Relaxed structures from a DFT study of Pt on Ge's site at the 90° Shockley partial in Ge (Fd-3m)

They can include metastable forms and reference structures, such as a clean host or a free molecule. Learned potentials proposed many of the starting structures, and made any amorphous part.

The defect in the dipole's cell (Ge575Pt, charge +2), relaxed in r2SCAN:
576
Lattice="19.6666 -19.7399 -0.006 21.9507 19.7399 -0.0039 0 0 16.0607" pbc="T T T"
Ge 17.173 -13.56 0.046
Ge 24.1 -13.555 0.042
Ge 19.487 -12.741 0.037
Ge 26.369 -12.684 0.032
Ge 12.449 -10.287 0.033
Ge 19.453 -10.275 -0.005
Ge 14.787 -9.451 -0.002
Ge 32.066 6.034 0.043
Ge 34.398 6.945 0.046
Ge 27.419 9.451 -0.001
Ge 22.75 10.28 -0.006
Ge 29.755 10.289 0.032
Ge 15.83 12.709 0.024
Ge 22.716 12.746 0.038
Ge 18.102 13.57 0.036
Ge 25.029 13.563 0.048
Ge 21.931 -16.855 0.099
Ge 17.277 -16.025 0.086
Ge 7.801 -6.947 0.056
Ge 10.131 -6.042 0.051
Ge 10.12 -3.519 0.074
Ge 33.168 -2.997 0.106
Ge 5.279 -2.87 0.116
Ge 36.915 2.877 0.094
Ge 9.037 3.031 0.119
Ge 32.061 3.504 0.057
Ge 4.538 3.728 0.103
Ge 17.995 16.027 0.091
Ge 24.922 16.027 0.093
Ge 20.27 16.864 0.095
Ge 39.586 -0.415 0.168
Ge 2.58 0.421 0.198
Ge 37.211 0.41 0.216
Ge 4.936 -0.409 0.268
Ge 32.652 -0.627 0.511
Ge 9.484 0.653 0.551
Ge 30.285 -0.645 1.52
Ge 11.862 0.669 1.494
Ge 16.446 -0.411 1.766
Ge 18.807 0.413 1.828
Ge 25.712 0.428 1.81
Ge 29.773 -10.218 1.94
Ge 32.082 -7.065 1.928
Ge 25.222 -6.987 1.948
Ge 20.656 -6.163 1.946
Ge 27.521 -6.179 1.927
Ge 20.768 -3.697 1.909
Ge 27.581 -3.741 1.888
Ge 13.727 -3.629 1.902
Ge 29.893 -3.029 1.89
Ge 16.128 -2.862 1.895
Ge 23.096 -2.859 1.901
Ge 23.371 -0.403 1.851
Ge 19.102 2.867 1.891
Ge 26.067 2.871 1.904
Ge 12.306 3.051 1.865
Ge 28.476 3.609 1.89
Ge 21.434 3.706 1.9
Ge 14.618 3.758 1.877
Ge 14.678 6.2 1.921
Ge 21.548 6.171 1.945
Ge 16.98 6.998 1.941
Ge 10.118 7.106 1.94
Ge 12.427 10.254 1.936
Ge 15.988 -12.746 2.047
Ge 22.949 -12.734 2.042
Ge 15.964 -10.271 2.01
Ge 22.909 -10.274 1.997
Ge 18.293 -9.455 1.997
Ge 11.285 -9.425 2.042
Ge 25.202 -9.433 1.986
Ge 18.328 -6.986 1.956
Ge 11.301 -6.914 2.046
Ge 34.36 -6.236 2.033
Ge 13.659 -6.115 1.96
Ge 28.547 6.103 1.953
Ge 30.901 6.915 2.037
Ge 23.878 6.993 1.952
Ge 17.001 9.447 1.982
Ge 30.918 9.427 2.04
Ge 23.913 9.461 1.997
Ge 19.294 10.284 1.994
Ge 26.242 10.276 2.009
Ge 19.254 12.744 2.038
Ge 26.218 12.751 2.05
Ge 21.55 13.569 2.049
Ge 18.467 -16.849 2.101
Ge 20.764 -16.023 2.097
Ge 13.663 -13.586 2.062
Ge 20.653 -13.562 2.051
Ge 6.591 -6.147 2.069
Ge 34.298 -3.804 2.093
Ge 6.509 -3.671 2.109
Ge 36.522 -2.881 2.105
Ge 8.828 -2.768 2.121
Ge 33.371 2.78 2.1
Ge 5.685 2.897 2.121
Ge 35.691 3.679 2.091
Ge 7.909 3.828 2.115
Ge 7.846 6.261 2.051
Ge 21.437 16.03 2.096
Ge 23.732 16.854 2.107
Ge 1.454 -0.42 2.192
Ge 40.716 0.422 2.172
Ge 36.139 -0.43 2.272
Ge 6.048 0.443 2.298
Ge 33.757 0.338 2.432
Ge 8.428 -0.325 2.488
Ge 12.928 -0.31 3.577
Ge 29.255 0.324 3.599
Ge 26.863 -0.414 3.771
Ge 15.328 0.428 3.752
Ge 28.626 -7.024 3.934
Ge 30.943 -6.322 3.932
Ge 24.109 -6.145 3.949
Ge 30.95 -3.925 3.907
Ge 17.277 -3.695 3.912
Ge 24.215 -3.684 3.911
Ge 19.634 -2.874 3.911
Ge 26.532 -2.861 3.888
Ge 12.558 -2.761 3.901
Ge 19.915 -0.416 3.852
Ge 22.259 0.429 3.859
Ge 29.641 2.77 3.903
Ge 15.669 2.877 3.88
Ge 22.563 2.884 3.911
Ge 17.989 3.694 3.902
Ge 24.921 3.71 3.913
Ge 11.255 3.935 3.897
Ge 18.095 6.156 3.946
Ge 11.259 6.337 3.937
Ge 13.573 7.045 3.93
Ge 26.367 -12.689 4.047
Ge 12.451 -10.282 4.049
Ge 19.456 -10.272 4.01
Ge 26.334 -10.254 3.998
Ge 14.789 -9.448 4.013
Ge 21.767 -9.446 3.999
Ge 28.625 -9.441 3.951
Ge 14.82 -6.963 3.973
Ge 21.8 -6.982 3.959
Ge 17.172 -6.164 3.958
Ge 25.03 6.175 3.96
Ge 20.406 6.991 3.957
Ge 27.385 6.964 3.966
Ge 13.576 9.467 3.95
Ge 20.438 9.455 3.999
Ge 27.418 9.451 4.011
Ge 15.871 10.267 3.993
Ge 22.751 10.278 4.009
Ge 29.754 10.289 4.046
Ge 15.837 12.703 4.04
Ge 21.93 -16.856 4.113
Ge 17.284 -16.02 4.101
Ge 17.177 -13.556 4.06
Ge 24.098 -13.558 4.057
Ge 19.49 -12.737 4.052
Ge 7.8 -6.946 4.071
Ge 10.131 -6.042 4.066
Ge 10.12 -3.519 4.09
Ge 33.169 -3.017 4.113
Ge 5.279 -2.87 4.129
Ge 36.925 2.88 4.11
Ge 9.037 3.031 4.134
Ge 32.082 3.527 4.073
Ge 4.536 3.726 4.117
Ge 32.073 6.049 4.057
Ge 34.404 6.954 4.061
Ge 22.716 12.744 4.052
Ge 18.107 13.569 4.052
Ge 25.029 13.561 4.064
Ge 18.005 16.026 4.105
Ge 24.923 16.026 4.107
Ge 20.278 16.864 4.113
Ge 39.619 -0.412 4.196
Ge 2.577 0.42 4.206
Ge 4.933 -0.41 4.279
Ge 37.265 0.419 4.251
Ge 32.717 -0.637 4.518
Ge 9.483 0.653 4.566
Ge 30.35 -0.655 5.502
Ge 11.859 0.669 5.509
Ge 16.447 -0.41 5.789
Ge 25.753 0.427 5.8
Ge 27.528 -6.18 5.937
Ge 20.774 -3.695 5.923
Ge 27.59 -3.74 5.901
Ge 13.728 -3.628 5.919
Ge 29.903 -3.031 5.885
Ge 16.129 -2.862 5.913
Ge 23.106 -2.856 5.914
Ge 23.397 -0.401 5.854
Ge 18.808 0.414 5.857
Ge 19.101 2.869 5.911
Ge 26.076 2.876 5.913
Ge 12.304 3.051 5.881
Ge 28.475 3.647 5.915
Ge 21.434 3.706 5.923
Ge 14.615 3.763 5.893
Ge 14.675 6.207 5.94
Ge 15.966 -10.268 6.025
Ge 22.912 -10.272 6.012
Ge 29.772 -10.223 5.955
Ge 18.295 -9.453 6.012
Ge 25.204 -9.431 6
Ge 32.088 -7.087 5.95
Ge 18.33 -6.984 5.971
Ge 25.227 -6.984 5.961
Ge 20.659 -6.16 5.961
Ge 34.363 -6.247 6.046
Ge 13.66 -6.113 5.976
Ge 28.546 6.127 5.974
Ge 21.548 6.171 5.964
Ge 16.98 6.997 5.956
Ge 23.878 6.994 5.974
Ge 10.117 7.103 5.956
Ge 17.002 9.444 5.997
Ge 23.912 9.461 6.016
Ge 12.431 10.24 5.96
Ge 19.295 10.283 6.01
Ge 26.243 10.268 6.028
Ge 18.475 -16.846 6.116
Ge 20.769 -16.02 6.112
Ge 13.666 -13.583 6.076
Ge 20.656 -13.559 6.066
Ge 15.991 -12.743 6.062
Ge 22.951 -12.732 6.058
Ge 11.288 -9.42 6.057
Ge 11.303 -6.911 6.062
Ge 6.59 -6.147 6.084
Ge 34.304 -3.815 6.103
Ge 6.507 -3.67 6.125
Ge 36.526 -2.885 6.115
Ge 8.826 -2.768 6.136
Ge 33.381 2.779 6.114
Ge 5.683 2.895 6.137
Ge 35.699 3.682 6.105
Ge 7.907 3.825 6.13
Ge 7.845 6.257 6.067
Ge 30.905 6.924 6.052
Ge 30.92 9.432 6.055
Ge 19.257 12.742 6.054
Ge 26.218 12.747 6.067
Ge 21.552 13.567 6.065
Ge 21.443 16.028 6.112
Ge 23.737 16.854 6.123
Ge 1.472 -0.419 6.212
Ge 40.745 0.427 6.193
Ge 36.163 -0.43 6.283
Ge 6.042 0.442 6.313
Ge 33.785 0.335 6.446
Ge 8.425 -0.325 6.502
Ge 12.923 -0.31 7.592
Ge 29.285 0.336 7.568
Ge 26.893 -0.411 7.773
Ge 15.32 0.429 7.766
Ge 28.63 -7.021 7.948
Ge 30.946 -6.314 7.945
Ge 30.961 -3.914 7.912
Ge 17.283 -3.693 7.928
Ge 24.225 -3.68 7.924
Ge 19.644 -2.872 7.928
Ge 26.544 -2.857 7.901
Ge 12.556 -2.761 7.916
Ge 19.944 -0.416 7.871
Ge 22.306 0.425 7.881
Ge 29.654 2.777 7.908
Ge 15.667 2.878 7.894
Ge 22.575 2.882 7.929
Ge 17.986 3.698 7.918
Ge 24.935 3.701 7.932
Ge 11.254 3.935 7.914
Ge 19.459 -10.269 8.025
Ge 26.335 -10.252 8.013
Ge 14.792 -9.446 8.029
Ge 21.77 -9.444 8.014
Ge 28.627 -9.439 7.964
Ge 14.823 -6.96 7.988
Ge 21.804 -6.979 7.974
Ge 17.176 -6.162 7.973
Ge 24.114 -6.142 7.962
Ge 18.093 6.159 7.964
Ge 25.036 6.169 7.979
Ge 11.257 6.337 7.954
Ge 13.571 7.048 7.954
Ge 20.404 6.993 7.973
Ge 27.391 6.959 7.995
Ge 27.421 9.448 8.036
Ge 13.572 9.471 7.979
Ge 20.438 9.457 8.015
Ge 15.871 10.261 8.008
Ge 22.75 10.281 8.027
Ge 21.93 -16.855 8.131
Ge 17.29 -16.017 8.116
Ge 17.181 -13.553 8.075
Ge 24.099 -13.557 8.073
Ge 19.493 -12.735 8.067
Ge 26.368 -12.688 8.063
Ge 12.454 -10.278 8.063
Ge 7.8 -6.945 8.086
Ge 10.131 -6.041 8.081
Ge 10.118 -3.518 8.105
Ge 33.186 -3.02 8.119
Ge 5.279 -2.87 8.147
Ge 36.933 2.883 8.124
Ge 32.093 3.535 8.084
Ge 4.537 3.727 8.134
Ge 32.078 6.055 8.07
Ge 34.409 6.959 8.075
Ge 29.755 10.291 8.062
Ge 15.839 12.694 8.053
Ge 22.716 12.746 8.07
Ge 18.108 13.566 8.066
Ge 25.029 13.561 8.08
Ge 18.009 16.022 8.116
Ge 24.923 16.026 8.125
Ge 20.281 16.863 8.126
Ge 39.635 -0.412 8.206
Ge 2.579 0.42 8.231
Ge 9.036 3.031 8.15
Ge 4.934 -0.41 8.3
Ge 37.29 0.423 8.257
Ge 32.742 -0.637 8.513
Ge 9.48 0.653 8.582
Ge 30.376 -0.643 9.473
Ge 11.856 0.668 9.525
Ge 16.445 -0.41 9.797
Ge 25.837 0.412 9.844
Ge 27.531 -6.174 9.949
Ge 20.784 -3.692 9.939
Ge 27.602 -3.734 9.917
Ge 13.727 -3.627 9.932
Ge 29.915 -3.016 9.891
Ge 16.129 -2.861 9.926
Ge 23.121 -2.854 9.932
Ge 23.449 -0.405 9.885
Ge 18.807 0.414 9.862
Ge 19.102 2.869 9.923
Ge 26.092 2.866 9.937
Ge 12.303 3.05 9.897
Ge 28.497 3.605 9.946
Ge 21.435 3.707 9.935
Ge 14.615 3.759 9.909
Ge 15.97 -10.265 10.041
Ge 22.913 -10.271 10.027
Ge 29.771 -10.215 9.973
Ge 18.299 -9.45 10.028
Ge 25.206 -9.428 10.015
Ge 32.073 -7.052 9.982
Ge 18.335 -6.981 9.987
Ge 25.23 -6.98 9.976
Ge 20.666 -6.158 9.977
Ge 13.66 -6.113 9.99
Ge 28.56 6.104 10.003
Ge 14.676 6.201 9.955
Ge 21.548 6.172 9.978
Ge 16.978 7 9.974
Ge 23.878 6.993 9.988
Ge 10.117 7.108 9.973
Ge 17.001 9.448 10.017
Ge 23.913 9.461 10.03
Ge 12.422 10.265 9.985
Ge 19.294 10.284 10.026
Ge 26.243 10.274 10.044
Ge 18.471 -16.847 10.135
Ge 20.767 -16.02 10.13
Ge 13.672 -13.577 10.091
Ge 20.655 -13.559 10.083
Ge 15.995 -12.739 10.077
Ge 22.951 -12.731 10.073
Ge 11.289 -9.42 10.072
Ge 11.302 -6.911 10.076
Ge 34.365 -6.256 10.058
Ge 6.591 -6.147 10.1
Ge 34.311 -3.832 10.107
Ge 6.508 -3.671 10.141
Ge 36.529 -2.89 10.124
Ge 33.394 2.786 10.121
Ge 35.707 3.689 10.118
Ge 7.907 3.828 10.146
Ge 7.845 6.261 10.083
Ge 30.91 6.925 10.067
Ge 30.92 9.433 10.069
Ge 19.255 12.743 10.071
Ge 26.218 12.75 10.083
Ge 21.55 13.569 10.082
Ge 21.438 16.03 10.13
Ge 23.733 16.855 10.141
Ge 8.826 -2.768 10.152
Ge 1.463 -0.419 10.234
Ge 40.729 0.425 10.22
Ge 5.684 2.897 10.153
Ge 36.188 -0.432 10.277
Ge 6.046 0.444 10.331
Ge 33.831 0.348 10.427
Ge 8.426 -0.325 10.52
Ge 12.925 -0.311 11.606
Ge 29.485 0.267 11.641
Ge 27.005 -0.441 11.829
Ge 15.323 0.427 11.78
Ge 17.281 -3.693 11.94
Ge 24.233 -3.682 11.944
Ge 19.641 -2.872 11.938
Ge 26.56 -2.867 11.929
Ge 12.557 -2.761 11.931
Ge 19.932 -0.416 11.873
Ge 22.288 0.425 11.876
Ge 15.668 2.875 11.909
Ge 22.573 2.882 11.938
Ge 17.987 3.696 11.932
Ge 24.934 3.701 11.944
Ge 11.254 3.935 11.928
Ge 19.458 -10.271 12.041
Ge 26.336 -10.244 12.029
Ge 14.794 -9.444 12.044
Ge 21.771 -9.444 12.03
Ge 28.626 -9.428 11.982
Ge 14.823 -6.959 12.003
Ge 21.807 -6.98 11.991
Ge 28.626 -7.003 11.968
Ge 30.924 -6.254 11.979
Ge 17.175 -6.162 11.987
Ge 24.12 -6.142 11.98
Ge 30.945 -3.827 11.959
Ge 29.713 2.766 11.966
Ge 18.094 6.158 11.978
Ge 25.036 6.168 11.991
Ge 11.258 6.338 11.968
Ge 13.572 7.044 11.964
Ge 20.405 6.993 11.987
Ge 27.391 6.959 12.007
Ge 27.421 9.449 12.047
Ge 13.574 9.466 11.985
Ge 20.438 9.458 12.031
Ge 15.868 10.27 12.028
Ge 22.75 10.28 12.041
Ge 21.931 -16.854 12.146
Ge 17.281 -16.022 12.134
Ge 17.177 -13.557 12.092
Ge 24.1 -13.554 12.088
Ge 19.491 -12.737 12.084
Ge 26.369 -12.682 12.078
Ge 12.457 -10.274 12.079
Ge 7.801 -6.946 12.102
Ge 10.131 -6.042 12.097
Ge 10.119 -3.519 12.12
Ge 33.202 -3.006 12.104
Ge 36.92 2.877 12.144
Ge 32.118 3.556 12.099
Ge 4.538 3.729 12.149
Ge 32.088 6.068 12.083
Ge 34.415 6.965 12.09
Ge 29.757 10.289 12.078
Ge 15.833 12.707 12.077
Ge 22.716 12.746 12.084
Ge 18.104 13.568 12.083
Ge 25.029 13.563 12.095
Ge 17.999 16.024 12.133
Ge 24.922 16.028 12.14
Ge 20.273 16.864 12.145
Ge 5.278 -2.87 12.162
Ge 39.607 -0.414 12.236
Ge 2.58 0.422 12.246
Ge 9.036 3.031 12.165
Ge 4.935 -0.409 12.315
Ge 37.243 0.413 12.291
Ge 32.648 -0.638 12.365
Ge 9.482 0.653 12.597
Ge 11.859 0.669 13.539
Pt 30.529 -0.473 13.659
Ge 16.447 -0.411 13.811
Ge 25.789 0.404 13.822
Ge 20.775 -3.696 13.95
Ge 13.728 -3.628 13.947
Ge 16.129 -2.862 13.941
Ge 23.108 -2.857 13.942
Ge 23.416 -0.404 13.871
Ge 18.808 0.413 13.874
Ge 19.102 2.868 13.937
Ge 26.089 2.857 13.94
Ge 12.305 3.051 13.911
Ge 21.435 3.706 13.946
Ge 14.617 3.759 13.923
Ge 22.919 -10.262 14.043
Ge 29.77 -10.217 13.985
Ge 18.293 -9.456 14.042
Ge 25.214 -9.412 14.032
Ge 32.075 -7.069 13.973
Ge 18.329 -6.986 14.001
Ge 25.243 -6.958 13.996
Ge 20.659 -6.162 13.99
Ge 13.66 -6.114 14.006
Ge 27.552 -6.139 13.976
Ge 27.643 -3.678 13.956
Ge 29.935 -2.835 13.951
Ge 28.494 3.615 13.958
Ge 28.557 6.108 14.01
Ge 14.677 6.201 13.968
Ge 21.549 6.171 13.991
Ge 16.979 6.999 13.988
Ge 23.878 6.993 14
Ge 10.117 7.106 13.987
Ge 17.001 9.447 14.03
Ge 23.913 9.461 14.044
Ge 12.425 10.251 13.988
Ge 19.293 10.285 14.041
Ge 18.471 -16.846 14.149
Ge 20.768 -16.018 14.144
Ge 13.658 -13.592 14.108
Ge 20.658 -13.556 14.098
Ge 15.985 -12.75 14.093
Ge 22.954 -12.725 14.088
Ge 15.963 -10.273 14.056
Ge 11.288 -9.422 14.088
Ge 11.302 -6.912 14.092
Ge 34.349 -6.23 14.078
Ge 6.591 -6.147 14.115
Ge 34.282 -3.796 14.132
Ge 36.513 -2.89 14.144
Ge 33.355 2.771 14.145
Ge 35.684 3.669 14.137
Ge 7.845 6.26 14.097
Ge 30.91 6.919 14.084
Ge 30.921 9.429 14.086
Ge 26.243 10.274 14.056
Ge 19.254 12.745 14.086
Ge 26.218 12.75 14.096
Ge 21.55 13.568 14.097
Ge 21.437 16.029 14.144
Ge 6.509 -3.671 14.156
Ge 8.827 -2.768 14.167
Ge 1.463 -0.419 14.246
Ge 40.729 0.426 14.232
Ge 5.685 2.897 14.168
Ge 7.908 3.827 14.161
Ge 23.732 16.855 14.155
Ge 36.07 -0.451 14.293
Ge 6.047 0.443 14.346
Ge 33.618 0.301 14.422
Ge 8.428 -0.325 14.534
Ge 12.926 -0.311 15.621
Ge 29.184 0.173 15.602
Ge 15.324 0.427 15.794
Ge 26.506 -2.866 15.942
Ge 12.557 -2.761 15.946
Ge 19.932 -0.417 15.887
Ge 26.807 -0.424 15.861
Ge 22.287 0.425 15.887
Ge 29.633 2.674 15.938
Ge 15.669 2.875 15.923
Ge 17.988 3.695 15.946
Ge 24.933 3.699 15.95
Ge 11.256 3.935 15.943
Ge 26.336 -10.246 16.044
Ge 21.765 -9.449 16.044
Ge 28.628 -9.435 15.995
Ge 14.82 -6.965 16.018
Ge 21.795 -6.988 16.005
Ge 28.628 -7.011 15.984
Ge 30.936 -6.293 15.964
Ge 17.172 -6.165 16.002
Ge 24.102 -6.151 15.996
Ge 30.941 -3.875 15.951
Ge 17.28 -3.695 15.955
Ge 24.202 -3.696 15.96
Ge 19.639 -2.874 15.953
Ge 22.572 2.881 15.951
Ge 18.094 6.157 15.991
Ge 25.036 6.167 16.002
Ge 11.259 6.338 15.983
Ge 13.574 7.043 15.977
Ge 20.405 6.992 16.001
Ge 27.389 6.964 16.016
Ge 13.575 9.466 15.996
Ge 20.438 9.457 16.044
Ge 15.868 10.271 16.039
